Simulation summary

DFT-PBEsol gives HfN (P63mc) a density of states within about 0.2 eV of the Fermi level of 0.664 states/eV per atom and a mean Fermi velocity of 4.303 10⁵ m/s.

DFT-PBE predicts that CoCu2 (Fm-3m, cubic) (remark: doubtful) has a density of states within about 0.2 eV of the Fermi level of 1.521 states/eV per atom.